DFT results

Pd3Au8 in C2/m / r2SCAN+SOC / average DOS within approximately ±0.4 eV of the Fermi level 0.312 states/eV per atom
monoclinic ordered Zr0.25Ti1.75C in Pm, neutral Ti monovacancy (site 3 of 5), cell size N_atoms = 36 / HISS / average DOS within approximately ±0.4 eV of the Fermi level 0.416 states/eV per atom
hexagonal MgAu6Ag in P-6m2, neutral Au monovacancy (site 1 of 2), cell size N_atoms = 24 / hybrid DFT (HSE06) / average DOS within approximately ±0.4 eV of the Fermi level 0.227 states/eV per atom
rhombohedral CoNi2Al4 in R-3m / DFT (r2SCAN) / average DOS within approximately ±0.4 eV of the Fermi level 0.250 states/eV per atom